Simulation summary

N₃PSr₂ in No. 64, holes / HSE06 + spin-orbit coupling / highest power factor over relaxation time (with a coefficient of at least 100 microvolt per K, 300 K) 10 ×10¹⁰ W/(m K² s)
F₁₂PdSb₂ in No. 2, holes / HSE06 + spin-orbit coupling (remark: The holes are so heavy that they may hop rather than move in bands, which the calculation assumes) / highest power factor over relaxation time (300 K) 5.0 ×10¹⁰ W/(m K² s) / highest power factor over relaxation time (600 K) 3.4 ×10¹⁰ W/(m K² s) / highest power factor over relaxation time (900 K) 2.4 ×10¹⁰ W/(m K² s)
Be2Si2AsP3 in C2, electrons / HSE06 + spin-orbit coupling / highest power factor over relaxation time (300 K) 6.5 ×10¹⁰ W/(m K² s) / highest power factor over relaxation time (600 K) 25 ×10¹⁰ W/(m K² s) / highest power factor over relaxation time (900 K) 52 ×10¹⁰ W/(m K² s)
rhombohedral LaOF in R-3m, electrons / r²SCAN + spin-orbit coupling / highest power factor over relaxation time (300 K) 16 ×10¹⁰ W/(m K² s) / highest power factor over relaxation time (600 K) 25 ×10¹⁰ W/(m K² s) / highest power factor over relaxation time (900 K) 29 ×10¹⁰ W/(m K² s)